## •Ge≡Ge3 defect near the HfO2/Ge(001) interface, 0.7 Å into the Ge from interface 2, the lower (001) face of Ge against HfO2, total charge -1, reaction: Ge-H + H in a bond of the channel → bare Ge + H2
r²SCAN + transition-state theory with a kT/h prefactor results
remark: one path at one site in one model; the bonds that change differ from those named; not checked against measurements
log10(k_forward [s⁻¹]), ZPE included, at 125 °C: 5.3
log10(k_forward [s⁻¹]), ZPE included, at 400 °C: 8.6
decadic logarithm of the ZPVE-corrected rate constant of the reverse reaction in s⁻¹ at 125 °C: -5.8
decadic logarithm of the ZPVE-corrected rate constant of the reverse reaction in s⁻¹ at 400 °C: 2.1

## cubic Mg1 Se4 Zn3 (space group P-43m), interstitial P, ordered alloy
r²SCAN with HSE06 band edges results
remark: a lower state may be missing; a further charge may be stable
lowest stable defect charge state: -1 e

## (110)-stacked superlattice of perovskite-structured SrZrO3 and BaZrO3, alternating 1 and 1 cation layers, zero stress, space group P42/nmc, pseudocubic axes with a ≤ b
r²SCAN+rVV10 results
remark: this method missed its lab check; functionals disagree on whether it's polar
soft TO mode frequency for E ∥ a: 137 1/cm
polar soft-mode frequency ωSM along b: 137 1/cm
c-axis soft-mode frequency: 29 1/cm
soft-mode fraction of the ionic dielectric constant along a: 0.21
soft-mode fraction of the ionic dielectric constant along b: 0.21
relative contribution of the soft mode to the lattice dielectric constant along c: 0.75

## amorphous InGaZnO4 with 6.9 OH per nm², C atom (in C12H29N3Ta; bonded to 3 H and C; one of 7 alike) of the adsorbed product of the step O-H* + Ta(NtBu)(NEt2)3 → O-Ta(NtBu)(NEt2)2* + HNEt2, coverage 0.86 per nm²
HSE06 ΔSCF on r²SCAN+rVV10 geometries results
remark: its lab check passed, but had no case like this; one small patch, and a learned potential made the glass; the surface is metastable, as it has a lower form; the product may have lower forms
BE(C 1s) relative to E_vac of the surface prior to adsorption (single-line experimental calibration): 289.33 eV

## cubic BN (boron nitride) (space group F-43m), Si dopant on a B site adjacent to a vacant B site, Cs-symmetric defect, net charge -2
RPBE at r²SCAN's lattice results
minimum Si-N bond distance at the defect site: 1.608 Å

## vapor-phase conversion of ScHCl2 and AlH3 into ScH2Cl and AlH2Cl by exchange of ligands
ωB97X-D3(BJ) results
Sc–H internuclear separation for the new bond in the first-listed product: 1.81 Å
Mayer bond order of the new Sc-H bond in the first product: 0.96
q_Sc (Hirshfeld, product 1): 0.72 e
newly formed Al–Cl bond distance in product 2: 2.10 Å
Mayer bond order between the newly bonded Al and Cl atoms in the second product: 1.18
q(Al) (Hirshfeld, second product): 0.52 e

## Si(100)-2×1 with the dangling bond of every dimer atom saturated by one H, etch step (*Si)2(*SiH)Si• + HBr(g) → (*Si)2(*SiH)SiBr + H(g) (the dangling bond taking Br from HBr), simulation cell of 1.18 nm²
rev-vdW-DF2//r²SCAN+rVV10 results
remark: r2SCAN+rVV10 missed its lab check on barriers; semilocal DFT tends to lower or remove radicals' barriers
intrinsic activation barrier (referenced to the adsorbed reactants): 0.60 eV
ΔE‡ measured from the separated reactants: 0.24 eV
transition-state energy relative to the adsorbed products: -0.03 eV
overall energy barrier (largest increase from any state to a subsequent one, including desorption): 0.67 eV

## amorphous In-Zn oxide (In:Zn = 2:1), In atom (bonded to 6 O; 3.92 Å from the defect) at an O vacancy holding one H (charge +1; as H on metal; the missing O was bonded to 3 In and 1 Zn; nearest metals In at 2.1 Å, Zn at 2.4 Å, In at 2.6 Å, In at 2.7 Å and In at 3.0 Å)
LAK on r²SCAN geometries results
remark: such values missed their lab check, which had only other elements; a learned potential made the glass; includes a lasting rearrangement of the glass
QCC C_Q for In-115: -151 MHz

## one oxygen atom introduced into the amorphous W2N structure, in one simulation cell, at the highest saddle point of the most favorable long-range diffusion path, 1.96, 2.03 and 2.05 Å from neighboring W atoms, excluding zero-point energy
DFT (r2SCAN) results
remark: not checked against measurements; a cell of the glass isn't fully settled; the settled glass's own saddles weren't calculated, which makes the barrier unsure; one hop may have a higher saddle; for H in metallic glasses such barriers are mostly above the measured ones; a learned potential made the glass
Ea per atom for permeation from triplet O2(g): -0.92 eV

## baddeleyite (zirconia), Ca dopant on a Zr site adjacent to a Ta dopant on a Zr site, ground-state structure at each charge state q
DD-r²SCAN results
remark: its two charges lie on unlike sites or axes; not checked against measurements
(2-/-) charge transition level above the VBM: 5.37 eV
pressure coefficient of ε(-1/-2) − EV: 16 meV/GPa
pressure coefficient of the (-1/-2) transition level relative to the conduction band, as depth below the CBM: -14 meV/GPa

## Ge(100)-(2×1), with one OH and one H on each dimer, and every OH on the same side of the row, band of the Ge-O stretch of O bonded to Ge and Mo (mixed with the Mo-O stretch of O bonded to Ge and Mo; one mode per cell) at the reacting site after the step O-H* + MoO2Cl2 → O-MoO2Cl* + HCl, 1.3 nm² cell
rev-vdW-DF2 results
remark: the product may have lower forms
vibrational frequency in the harmonic approximation: 439 1/cm

## a free-standing (011) film of 8 cation layers cut from polar orthorhombic (Pca21) Hf0.5Zr0.5O2, polar axis c, Hf and Zr in alternate planes, at -3% biaxial strain, bare
r²SCAN+rVV10 results
remark: not checked against measurements; it may have no barrier to the lower form; only metastable
mean bond length in cation plane 1 from the P+ surface: 2.033 Å
mean bond length in cation plane 2 from the P+ surface: 2.103 Å
mean bond length in cation plane 3 from the P+ surface: 2.100 Å
mean bond length in cation plane 4 from the P+ surface: 2.111 Å
mean bond length in cation plane 5 from the P+ surface: 2.113 Å
mean bond length in cation plane 6 from the P+ surface: 2.114 Å

## polar orthorhombic HfO2 (space group Pca2_1) with 6.25% of the cations replaced by Ca and 6.25% by W, 0 GPa, Hf28Ca2W2O64 quasirandom supercell, single configuration
DFT-PBEsol results
average low-frequency dielectric constant at constant strain: 23.9
static dielectric constant along the long a axis at fixed strain: 21.1
low-frequency dielectric constant along [010], clamped cell: 26.4
static dielectric constant along the polar c axis at fixed strain: 24.0

## hexagonal La2O3 (space group P-3m1), Zn on La's site, charge +1, spin 1, about Cs symmetry, nucleus: La with 7 O at 2.34 to 2.77 Å, 2.76 Å from the atom with the most spin
PBEsol on HSE06 geometries results
remark: a lower, rearranged state exists
Voronoi spin population of the atom: -0.010 electrons

## amorphous phase of In-Ga-Zn-O with 5:1:6 cation stoichiometry, O atom (bonded to 4 In; to 3 In and 1 Zn without the defect; 3.39 Å from the defect) at an O vacancy with one H 2.5 Å away (charge -1; as H on metal; the missing O was bonded to 2 In and 2 Zn; the metals nearest to the vacant site are In at 1.6 Å, In at 1.9 Å, In at 2.5 Å, Zn at 2.5 Å and Zn at 2.8 Å)
DFT (r2SCAN) results
remark: not checked against measurements; a learned potential made the glass; it may ionize in a larger cell; metals trap two of the electrons, and in HSE06 such forms are almost never as stable as charge +1; includes a lasting rearrangement of the glass; without the cell's charged background, about 0.2 eV higher per unit of positive charge; with the core hole its sign may differ
initial-state O 1s core-level binding energy shift relative to the O average in the defect-free film: -0.28 eV
initial-state chemical shift of the O 1s XPS binding energy from the same atom's defect-free value: -0.28 eV

## alpha-alumina (space group R-3c), Cl dopant on an O site adjacent to a Ge dopant on an Al site, charge +1, spin 1/2, about C1 symmetry, nucleus: O with 3 Al at 1.86 to 1.97 Å and 1 Ge at 2.21 Å, 2.21 Å from the atom with the most spin
DD-PBE0 on HSE06 geometries results
remark: this charge is never the stable one; the sign means little, as η is near 1
eQV_zz/h at the ¹⁷O nucleus: -2.06 MHz

## product complex of the gas-phase protolysis MnCp2 + HBr → MnCpBr + CpH, sextet
ωB97X-D3(BJ) results
r_Mn–C (bond cleaved in the reaction): 2.68 Å
Mayer bond order (MBO) of the Mn–C bond cleaved during the reaction: 0.38
r_H–Br (bond cleaved in the reaction): 4.47 Å
Mayer bond order (MBO) of the H–Br bond cleaved during the reaction: 0.00
Mn–Br separation for the bond created by the reaction: 2.40 Å
bond order (Mayer) of the Mn–Br bond formed on going from reactants to products: 0.86

## PtAl2 (space group Fm-3m), P trapped at a vacancy of Al, P next to 4 Pt and 6 Al, including the vacancy's formation, P taken from P2 gas, removed Al referred to the pure element
RPBE on rescaled r²SCAN geometries results
remark: not checked against measurements
solution energy without ZPE correction: 0.20 eV
solution energy including r2SCAN zero-point energy: 0.23 eV

## homogeneous gas-phase protolytic reaction between Ti(CH3O)2F2 and CH3OH producing Ti(CH3O)3F and HF
ωB97X-D3(BJ) results
Ti–O internuclear separation for the new bond in the first-listed product: 1.78 Å
Mayer bond order of the new Ti-O bond in the first product: 1.00
q_Ti (Hirshfeld, product 1): 0.69 e
newly formed H–F bond distance in product 2: 0.93 Å
Mayer bond order between the newly bonded H and F atoms in the second product: 0.97

## the reaction Ru(tmm)(CO)3* → Ru(tmm)(CO)2* + CO* on Ru(0001) precovered with 7.5 CO per nm², 1.59 nm² cell, tmm: trimethylenemethane
rev-vdW-DF2 results
remark: this method missed its lab check on clean surfaces' barriers; an earlier saddle may be higher; the clean surface's value is doubtful
transition-state energy relative to that on the clean surface, both referenced to the gas phase: 0.49 eV

## a-In-Zn-O (cation ratio In:Zn = 1:5), O atom (bonded to 4 Zn; 3.64 Å from the defect) at interstitial H (charge -1; as a hydroxyl; nearest metals Zn at 2.4 Å, Zn at 2.4 Å, Zn at 2.6 Å, Zn at 2.8 Å and In at 2.9 Å)
DFT (r2SCAN) results
remark: not checked against measurements; a learned potential made the glass; it may ionize in a larger cell; metals trap two of the electrons, and in HSE06 such forms are almost never as stable as charge +1; without the cell's charged background, about 0.2 eV higher per unit of positive charge; with the core hole its sign may differ
initial-state O 1s core-level binding energy shift relative to the O average in the defect-free film: 0.31 eV
initial-state chemical shift of the O 1s XPS binding energy from the same atom's defect-free value: 0.11 eV

## cubic boron arsenide, C dopant on an As site adjacent to a vacant B site, ground-state structure at each charge state q
DFT (r2SCAN) results
remark: the spin is unsure; not checked against measurements
(-/0) charge transition level above the VBM: 0.39 eV
pressure coefficient of ε(0/-1) − EV: 1 meV/GPa
pressure coefficient of the (0/-1) transition level relative to the conduction band, as depth below the CBM: -8 meV/GPa

## S site substituted by CH in free-standing 2D 1T-ZrS2
hybrid DFT (HSE06) results
remark: one charge is never the lowest in HSE06 (negative U); such values missed their lab check
(0/+) charge transition level above the VBM: 1.46 eV
(0/+) charge transition level below the CBM: 0.59 eV
CTL (+1/0) w.r.t. vacuum: -5.65 eV
(-/0) charge transition level above the VBM: 0.47 eV
(-/0) charge transition level below the CBM: 1.58 eV
CTL (0/-1) w.r.t. vacuum: -6.63 eV

## gaseous La(OiPr)2, name: diisopropoxolanthanum
ωB97M-V//ωB97X-D3(BJ) results
remark: not checked against measurements
AEA: 0.67 eV